We ran PBEsol on MgTiCu2Ga2 (P-3m1, no. 164) and found that its density of states within about 0.2 eV of the Fermi level is 0.333 states/eV per atom, its shear modulus (Hill average) is 58.33 GPa, its Young's modulus (Hill average) is 145.4 GPa, its elastic constant C11 is 238.0 GPa, its elastic constant C12 is 82.44 GPa and its elastic constant C13 is 36.22 GPa.
We ran HSE06 on Hf3W2 (R-3m) and found that its calculated band gap is 0.00 eV.